r²SCAN+rVV10 predicts that cubic zinc-blende AlN with 25% of the cations substituted by Er (stress-free, one quasi-random Al36Er12N48 cell) (remark: not checked against measurements) has an a-axis lattice constant of 4.568 Å. r²SCAN+rVV10 gives cubic zinc-blende Al₀.₆₇Sc₀.₃₃N with 33.3% of the cations substituted by Ga (stress-free, one quasi-random Sc16Al16Ga16N48 cell) an a-axis lattice constant of 4.572 Å. LDA gives layered hexagonal GaN (layers constrained to be planar) doped with 12.5% Zn on the cation sublattice and charge-compensated by 4.17% vacancies on the N sublattice (stress-free, one quasi-random Ga42Zn6N46 cell) (remark: not checked against measurements) an a-axis lattice constant of 3.307 Å and a unit-cell parameter c of 4.614 Å. r²SCAN gives polar orthorhombic (Pca21) HfO2 with La on 6.25% of the cation sites and compensating vacancies on 1.56% of the O sites ((111) film at 0% biaxial strain, one quasi-random Hf30La2O63 cell) (remark: not checked against measurements) an a-axis lattice constant of 5.277 Å, a lattice parameter b of 5.059 Å and a unit-cell parameter c of 5.111 Å.